compound	system	theory	pre-kick mean Ge-Si bond length to the surface [angstrom]
clean Si₀.₅Ge₀.₅(100)-p(2×2) surface with buckled dimers	recoil ejection of Ge from the surface, kick along the outward normal to the Ge atom, which has 3 Ge-Si bonds to the surface and lies 0.05 Å below the highest atom, 1.22 nm² cell at 0 K	r²SCAN	2.47